First-principles data

Q: What does rSCAN give for VHfCN [I41md] (remark: doubtful: it includes the strain energy of another functional's geometry)?
A: The ΔH_f is -1.17 eV/atom.